formula & case & method & remark & thermodynamically stable charge state across the entire band gap of Si [e] \\
\hline
K at an interstitial site near the interface between (001)-oriented silicon and its SiO$_2$ overlayer in model 2 & 0.4 Å into the amorphous SiO2 from interface 1, bonded to 6 O at charge +1 & TASK & one site in one model; shallow levels aren't counted & 1 \\